Calculations on Ta on Mo's site beside a vacancy of S in free-standing monolayer 2H-MoS2 with hybrid DFT (HSE06) (remark: not checked against measurements) yield a formation energy when neutral (from bcc Ta, bcc Mo and α-S) of 2.36 eV.

With rev-vdW-DF2, we obtain for niobium atom replacing selenium in a free-standing 2H-WSe2 monolayer (remark: not checked against measurements) a formation energy when neutral (from bcc Nb and solid Se) of 4.29 eV.